First-principles data

Within HSE06, nickel metavanadate [Amm2] is found to have a lattice parameter along the a axis of 5.132 Å, a b-axis lattice constant of 5.440 Å, a length of lattice vector c of 9.325 Å, a density of 3.273 g/cm³, a mean nearest-neighbour distance of 1.736 Å and a minimum nearest-neighbour distance of 1.549 Å.
Within r2SCAN, Rb₆Na₂Au₄Bi₃Sb [Cm] is found to have an electron effective mass m* of 0.30 m₀.
hafnium ruthenium germanide (HfRuGe) [Cc] was studied in r2SCAN, where its lattice parameter along the a axis equals 10.04 Å, its b-axis lattice constant equals 11.59 Å and its length of lattice vector c equals 6.732 Å.
A neutral missing scandium atom (VSc) (12-fold site) in intermetallic Sc₃CoIn₂ [P4/mmm] (24-atom supercell) was studied in r2SCAN, where its spin polarisation near the Fermi level equals 11.47 %, its cell spin magnetic moment equals 3.395 Bohr magnetons and its maximum site-projected spin moment equals 1.571 Bohr magnetons.
The (112̄0) surface plane of Y₂CF₂ [P3̄m1] (7.3 Å thick film) was studied in r²SCAN+D3(BJ), where its IP equals 3.03 eV.
NaLiTaNbTe₄ [C2/m] was studied in r2SCAN, where its E_form equals -0.71 eV/atom.
Within optB88-vdW, the (101̄0) surface plane of intermetallic La₆RuSn₂ [P6̄2m] (21.8 Å thick film) (remark: doubtful: it includes the strain energy of another functional's geometry) is found to have a surface energy per unit area of 0.91 J/m^2.
Within r2SCAN, NiBiTe [Pmn21] is found to have a lattice parameter along the a axis of 4.006 Å, a b-axis lattice constant of 5.419 Å and a length of lattice vector c of 6.454 Å.
Ba₄SSe₃ [R3̄m] was studied in PBEsol, where its E_form equals -2.09 eV/atom.
titanium ruthenium boride (Ti₂RuB₂) [P4/mbm] was studied in HSE06 (remark: doubtful: it includes the strain energy of another functional's geometry), where its E_form equals -1.06 eV/atom.
Within HSE06, the (11-20) surface of Mn2AsSb [P-6m2] (5.6 Å film) is found to have a calculated band gap of 0.00 eV.
Within r²SCAN-L, intermetallic Rh₃CoNi₃Al₇ [P1] is found to have a density of electronic states g(E) within roughly 0.4 eV on either side of the Fermi level of 0.509 states/eV per atom.
A neutral Ge-on-Zr antisite (site 1 of 2) in La2Zr2GeO9 [C2/m] (28-atom cell) was studied in HSE06, where its calculated maximum bandgap in the neighbourhood of the Fermi energy equals 5.071 eV and its calculated gap between the highest occupied and lowest unoccupied levels equals 5.071 eV.
A substitutional nitrogen impurity at the sulfur site (NS) (2-fold site) in In₅As₃S₃ [Pm] (1 out of 9) was studied in r2SCAN, where its cell spin magnetic moment equals 1 Bohr magnetons and its maximum site-projected spin moment equals 0.810 Bohr magnetons.
Within PET-OMAD-S (machine-learned potential), the (110) surface plane of intermetallic Ti₄MoIr₅ [P4/mmm] (4.0 Å thick film) is found to have a surface energy per unit area of 2.45 J/m^2.
Within GAM, the (010) surface plane of manganese titanium sulfide (Mn₂TiS₄) [Cm] (8.0 Å thick film) (remark: doubtful) is found to have a WF of 4.96 eV.
Within mBEEF, the (110) surface plane of In₂SeS [Pmn2₁] (7.6 Å thick film) is found to have an electron affinity χ of 4.84 eV.
Within HSE06, chalcopyrite BeSiP₂ is found to have a lattice parameter along the a axis of 5.104 Å, a length of lattice vector c of 10.18 Å, a density of 2.480 g/cm³, a mean nearest-neighbour distance of 2.188 Å and a mean separation ⟨d⟩ between phosphorus and its 4 closest neighbors of 2.209 Å.
Within MS1, a neutral Si vacancy in YPd2Si [P63/mmc] (32-atom cell) is found to have a density of electronic states g(E) within roughly 0.4 eV on either side of the Fermi level of 0.497 states/eV per atom.
Within r²SCAN+D3(BJ), a sheet of 1T-TiTe2 [P-3m1] (2 layers) is found to have an energy of cleavage of 0.44 J/m^2.
When undoped Nb2O5 (phase not stated) is measured, the band gap is 3.4 eV (approximate). A substitutional calcium impurity at the niobium site (CaNb) in B-niobium pentoxide [C2/c] (1 out of 8) was studied in r²SCAN50 (remark: doubtful), where its calculated maximum bandgap in the neighbourhood of the Fermi energy equals 5.880 eV.
A substitutional manganese impurity at the vanadium site (Mn(V)) in niobium vanadium oxide (NbVO₅) [Pnma] (1 out of 4) was studied in r²SCAN+rVV10, where its cell spin magnetic moment equals 2 Bohr magnetons and its maximum site-projected spin moment equals 1.436 Bohr magnetons.
Within r²SCAN+D3(BJ), a substitutional rhenium impurity at the indium site (ReIn) (site 1 of 2) in epsilon-indium monoselenide (25% Re-doped) (remark: doubtful) is found to have a cell spin magnetic moment of 0.285 Bohr magnetons and a maximum site-projected spin moment of 0.195 Bohr magnetons.
Within HSE06, Cu3Au-type TiPt₃ is found to have a density of electronic states g(E) within roughly 0.4 eV on either side of the Fermi level of 0.328 states/eV per atom.